We ran r2SCAN + SOC on free carriers (electrons) in cubic F$_{6}$ZnZr (remark: The electrons are so heavy that they may hop rather than move in bands, which the calculation assumes) and found that its maximum power factor per unit relaxation time (PF/τ) at 300 K is 6.1 ×10¹⁰ W/(m K² s), its maximum power factor per unit relaxation time (PF/τ) at 600 K is 4.7 ×10¹⁰ W/(m K² s) and its maximum power factor per unit relaxation time (PF/τ) at 900 K is 3.8 ×10¹⁰ W/(m K² s). We ran r2SCAN + SOC on holes in SrS3 (space group Aea2) and found that its maximum power factor per unit relaxation time (PF/τ) at 300 K is 3.5 ×10¹⁰ W/(m K² s), its maximum power factor per unit relaxation time (PF/τ) at 600 K is 9.5 ×10¹⁰ W/(m K² s) and its maximum power factor per unit relaxation time (PF/τ) at 900 K is 17 ×10¹⁰ W/(m K² s). When free carriers (electrons) in stannite Cu$_{2}$GeS$_{4}$Zn (space group I$\bar{4}$2m) is calculated with r2SCAN + SOC (remark: The undoped crystal's own electrons and holes change the coefficient by 10 μV/K or more up to 10¹⁸ per cm³ at 900 K, and the second set's often at heavier doping and lower temperature too. Those values hang on the gap, and on giving electrons and holes the same relaxation time. r2SCAN usually makes a gap too narrow. HSE06 gives these bands a gap of 1.64 eV), the max. power factor/τ (Seebeck magnitude ≥ 100 μV/K, T = 300 K) is 1.8 ×10¹⁰ W/(m K² s). We ran HSE06 + SOC on holes in trigonal Te (space group P3$_{1}$21) and found that its max. power factor/τ (Seebeck magnitude ≥ 100 μV/K, T = 300 K) is 14 ×10¹⁰ W/(m K² s). When holes in GeMg$_{2}$N$_{4}$Ti (space group Pmn2$_{1}$) is calculated with HSE06 + SOC, the maximum power factor per unit relaxation time (PF/τ) at 300 K is 12 ×10¹⁰ W/(m K² s), the maximum power factor per unit relaxation time (PF/τ) at 600 K is 29 ×10¹⁰ W/(m K² s) and the maximum power factor per unit relaxation time (PF/τ) at 900 K is 36 ×10¹⁰ W/(m K² s). We ran r2SCAN + SOC on electrons in Ti3Pd4Sb4 (space group I-42m) (remark: The undoped crystal's own electrons and holes change the coefficient by 10 μV/K or more up to 10¹⁸ per cm³ at 600 K and up to 10²⁰ at 900 K, and the second set's often at heavier doping and lower temperature too. Those values, of which some even have their sign reversed, hang on the gap, and on giving electrons and holes the same relaxation time) and found that its maximum power factor per unit relaxation time (PF/τ) at 300 K is 15 ×10¹⁰ W/(m K² s), its maximum power factor per unit relaxation time (PF/τ) at 600 K is 37 ×10¹⁰ W/(m K² s) and its maximum power factor per unit relaxation time (PF/τ) at 900 K is 47 ×10¹⁰ W/(m K² s). When holes in C$_{2}$CuN$_{7}$Sr$_{6}$ (space group P2$_{1}$/c) is calculated with HSE06 + SOC (remark: The holes are so heavy that they may hop rather than move in bands, which the calculation assumes), the maximum power factor per unit relaxation time (PF/τ) at 300 K is 9.0 ×10¹⁰ W/(m K² s), the maximum power factor per unit relaxation time (PF/τ) at 600 K is 8.8 ×10¹⁰ W/(m K² s) and the maximum power factor per unit relaxation time (PF/τ) at 900 K is 8.8 ×10¹⁰ W/(m K² s). When free carriers (electrons) in NaCl-type NNd is calculated with DFT-HSE06, the maximum power factor per unit relaxation time (PF/τ) at 300 K is 8.4 ×10¹⁰ W/(m K² s), the maximum power factor per unit relaxation time (PF/τ) at 600 K is 23 ×10¹⁰ W/(m K² s) and the maximum power factor per unit relaxation time (PF/τ) at 900 K is 40 ×10¹⁰ W/(m K² s). We ran DFT-HSE06 on electrons in DyCuOSe (space group P4/nmm) and found that its max. power factor/τ (Seebeck magnitude ≥ 100 μV/K, T = 600 K) is 5.7 ×10¹⁰ W/(m K² s). We ran r2SCAN + SOC on holes in BaYAuSe3 (space group Cmcm) and found that its maximum power factor per unit relaxation time (PF/τ) at 300 K is 5.0 ×10¹⁰ W/(m K² s), its maximum power factor per unit relaxation time (PF/τ) at 600 K is 14 ×10¹⁰ W/(m K² s) and its maximum power factor per unit relaxation time (PF/τ) at 900 K is 24 ×10¹⁰ W/(m K² s). We ran r2SCAN + SOC on holes in Ca2ZnGe2O7 (space group P-421m) and found that its maximum power factor per unit relaxation time (PF/τ) at 300 K is 15 ×10¹⁰ W/(m K² s), its maximum power factor per unit relaxation time (PF/τ) at 600 K is 16 ×10¹⁰ W/(m K² s) and its maximum power factor per unit relaxation time (PF/τ) at 900 K is 16 ×10¹⁰ W/(m K² s). We ran r2SCAN + SOC on free carriers (electrons) in As$_{3}$Cd$_{4}$Rb (space group R$\bar{3}$m) (remark: The undoped crystal's own electrons and holes change the coefficient by 10 μV/K or more up to 10¹⁹ per cm³ at 300 K, up to 10¹⁹ at 600 K and up to 10¹⁹ at 900 K, and the second set's often at heavier doping and lower temperature too. Those values hang on the gap, and on giving electrons and holes the same relaxation time. r2SCAN usually makes a gap too narrow) and found that its maximum power factor per unit relaxation time (PF/τ) at 300 K is 3.9 ×10¹⁰ W/(m K² s), its maximum power factor per unit relaxation time (PF/τ) at 600 K is 12 ×10¹⁰ W/(m K² s) and its maximum power factor per unit relaxation time (PF/τ) at 900 K is 31 ×10¹⁰ W/(m K² s). We ran r2SCAN + SOC on free carriers (electrons) in O$_{33}$Ta$_{12}$W (space group C2) and found that its maximum power factor per unit relaxation time (PF/τ) at 300 K is 4.1 ×10¹⁰ W/(m K² s), its maximum power factor per unit relaxation time (PF/τ) at 600 K is 7.7 ×10¹⁰ W/(m K² s) and its maximum power factor per unit relaxation time (PF/τ) at 900 K is 11 ×10¹⁰ W/(m K² s). We ran r2SCAN + SOC on free carriers (electrons) in GeRb$_{2}$S$_{3}$ (space group C2/m) and found that its maximum power factor per unit relaxation time (PF/τ) at 300 K is 5.0 ×10¹⁰ W/(m K² s), its maximum power factor per unit relaxation time (PF/τ) at 600 K is 12 ×10¹⁰ W/(m K² s) and its maximum power factor per unit relaxation time (PF/τ) at 900 K is 15 ×10¹⁰ W/(m K² s). When free carriers (electrons) in BiSiTe$_{3}$ (space group R$\bar{3}$) is calculated with r2SCAN + SOC (remark: The undoped crystal's own electrons and holes change the coefficient by 10 μV/K or more up to 10¹⁸ per cm³ at 600 K and up to 10¹⁹ at 900 K, and the second set's often at heavier doping and lower temperature too. Those values hang on the gap, and on giving electrons and holes the same relaxation time. r2SCAN usually makes a gap too narrow. HSE06 gives these bands a gap of 0.39 eV), the maximum power factor per unit relaxation time (PF/τ) at 300 K is 3.7 ×10¹⁰ W/(m K² s), the maximum power factor per unit relaxation time (PF/τ) at 600 K is 12 ×10¹⁰ W/(m K² s) and the maximum power factor per unit relaxation time (PF/τ) at 900 K is 20 ×10¹⁰ W/(m K² s). When holes in ordered Sr$_{0.5}$Ca$_{0.5}$AlSiN$_{3}$ (space group P1) is calculated with HSE06 + SOC, the maximum power factor per unit relaxation time (PF/τ) at 300 K is 7.3 ×10¹⁰ W/(m K² s), the maximum power factor per unit relaxation time (PF/τ) at 600 K is 18 ×10¹⁰ W/(m K² s) and the maximum power factor per unit relaxation time (PF/τ) at 900 K is 27 ×10¹⁰ W/(m K² s).